Computed values

Crystal, Space group, Case, Method, Remark, Result
Zn on Sn's site in free-standing monolayer SnO, -, -, r²SCAN+rVV10, the carrier is lower when delocalised; such values missed their lab check, E(+/2+) - E_VBM -1.13 eV; E_CBM - E(+/2+) 4.55 eV; ε(+2/+1) − E_vac -6.99 eV
cubic Dy2O3, -, S at the O position, r²SCAN with HSE06 band edges, the host's gap may be too narrow; the carriers probably lie mostly on the host's atoms; 4f levels left out, E(0/2+) - E_VBM 1.68 eV; E_CBM - E(0/2+) 3.77 eV; E(-/0) - E_VBM 5.19 eV; E_CBM - E(-/0) 0.26 eV
dissociation of adsorbed Ta(CH3) into Ta(CH2)* and H* on Al-terminated Al3Ta(110), -, -, r²SCAN+rVV10//rev-vdW-DF2, "the same calculation in rev-vdW-DF2 missed its lab check; the barrier may be too low, as DFT didn't follow the whole path", Ea from the adsorbed reactant 0.73 eV
breakdown of COH already adsorbed on ruthenium (10-11) into OH* and adsorbed C, -, -, harmonic transition-state theory on RPBE//rev-vdW-DF2, -, "200 °C forward rate constant, log10(k/s⁻¹) 1.8; 300 °C forward rate constant, log10(k/s⁻¹) 3.7; 400 °C forward rate constant, log10(k/s⁻¹) 5.0; log10 of the reverse rate coefficient in s⁻¹ per surface site at 300 °C, for unit coverages of the reacting species -0.6"
the gas-phase dissociative ionization e⁻ + SiH2(CO) → SiH2⁺ + CO + 2 e⁻, -, -, B2GP-PLYP-D3(BJ)//ωB97X-D3(BJ), not checked against measurements, thermodynamic energy threshold E_thr at 0 K 9.95 eV
gaseous W(CO)3(PH3)⁻, -, anion of: tricarbonyl(phosphine)tungsten, ωB97M-V//ωB97X-D3(BJ), -, spin multiplicity of the ground state 2
"SiO2(0001) (α-quartz, 9.7 geminal silanols/nm²)", -, "Cl atom (bonded to Ta; Cl-Ta 2.31 Å; one of 4 alike) of intact adsorbed TaCl5, coverage 0.70 per nm²", PBEsol ΔSCF on r²SCAN+rVV10 geometries, "its lab check passed, but had no case like this", "Cl 2p3/2 BE (vs. E_vac of the adsorbate-free surface, one-point calibration to experiment) 204.73 eV"
hydroxyl-covered α-Al2O3(0001) surface bearing 15.3 bridging OH groups nm⁻², -, "reaction O-H* + O-TiCl3* → (O)2TiCl2* + HCl (later ligand exchange; following O-H* + TiCl4 → O-TiCl3* + HCl; the grafted Ti is bonded to one O and two OH of the surface), 1.37 nm² cell", transition-state theory on r²SCAN+rVV10, this method missed its lab check on barriers; the products lie above the transition state, log10 k (k in s⁻¹) at 100 °C -0.2; log10 k (k in s⁻¹) at 200 °C 2.6; log10 k (k in s⁻¹) at 300 °C 4.4; log10 k (k in s⁻¹) at 400 °C 5.7
Si, Fd-3m, "recoiling Si atom, bonded to 4 Si, 144-atom cell at 0 K, kicked about 3° off [211], 22° from pointing at a bonded neighbour, on a line that passes 0.9 Å from the Si atom 2.2 Å ahead, one trajectory after a recoil of 15.7 eV", r²SCAN molecular dynamics, -, E_kin of the PKA at 37.19 fs 0.92 eV; E_kin of the PKA at 55.62 fs 0.74 eV; E_kin of the PKA at 83.08 fs 0.53 eV
ordered Sc0.125Al0.875N, "Cm, no. 8", "Hf at the Al position, an ordered alloy, on the 2a site with 4 N neighbours at a mean 1.91 Å", DD-RSH-CAM, a lower state may be missing; this method missed its lab check on levels, "zero-phonon line for hole capture in charge state 0 5.29 eV; lattice reorganization energy λ (h⁺ capture, initial q = 0) 0.99 eV; mean phonon energy ħω for hole capture at q = 0 72 meV; Huang–Rhys factor (lower bound) for hole capture in the 0 charge state 13.8; classical barrier height Eb for nonradiative h⁺ capture at q = 0 4.67 eV; photoluminescence peak energy for radiative recombination of a valence-band hole with the defect in charge state 0 4.30 eV"
gas-phase reaction AlHMe2 + H2O → AlHMe(OH) + CH4, -, -, CCSD(T)//PBE0-D3(BJ), not checked against measurements; the reactants first form a complex; the barrier from the reactants' complex may be much higher, "ΔH‡ (298 K), one step, relative to separated reactants -8.9 kJ mol⁻¹"
a-InGaZnO4 obtained at a quenching rate of 270 K ps⁻¹, -, "O atom (bonded to 2 In and 1 Ga; 3.89 Å from the defect) at an O vacancy (charge +2; the missing O was bonded to 3 In and 1 Zn; nearest metals In at 1.8 Å, Zn at 2.2 Å, In at 2.4 Å, In at 2.6 Å and Zn at 3.3 Å)", HSE06 on r²SCAN geometries, such values missed their lab check; a learned potential made the glass; includes a lasting rearrangement of the glass, C_Q(¹⁷O) 6.27 MHz
Si2Ta, "P6222, no. 180", 0.2 at.% excess Ta, RPBE + transition-state theory with r²SCAN vibrations, the same calculation in r2SCAN missed its lab check on diffusion in compounds; a lower path may exist, "Arrhenius activation energy of the basal-plane mass-transport diffusion coefficient of Ta (not the tracer coefficient) at 300 °C 2.23 eV; base-10 logarithm of the in-plane (basal) diffusion coefficient of Ta for net transport rather than tracer motion, in cm²/s, at 100 °C -34.4; base-10 logarithm of the in-plane (basal) diffusion coefficient of Ta for net transport rather than tracer motion, in cm²/s, at 300 °C -23.9; base-10 logarithm of the in-plane (basal) diffusion coefficient of Ta for net transport rather than tracer motion, in cm²/s, at 400 °C -21.0"
gas-phase CI homolysis to C and I, -, -, ωB97M-V//ωB97X-D3(BJ), not checked against measurements, bond dissociation energy at 0 K 2.55 eV
"Ge(100)-(2×1), with one OH and one H on each dimer, and every OH on the same side of the row", -, "etch step (*Ge)2(*GeH)Ge(OH) + HCl(g) → (*Ge)2(*GeH)GeCl + H2O(g) (HCl replacing OH), at the Ge that starts bonded to O at 1.80, Ge at 2.44, Ge at 2.45 and Ge at 2.52 Å, whose 1.80 Å bond breaks, 1.28 nm² cell", r²SCAN+rVV10, "its k-points omit Γ, so the gap may be too wide; the saddle covers only a later part of the step", "theoretical Eg of the thin slab at the TS, surface states included 1.27 eV"
AlN (amorphous), -, "one Ne atom, at one cell's lowest site, centred 2.26 Å from the nearest atom of the undisturbed glass, closest contact Ne to N 2.39 Å", r²SCAN on r²SCAN+rVV10 geometries, not checked against measurements; a learned potential made the glass, "ΔE_sol (free gas → dissolved state, negative if exothermic) 1.17 eV"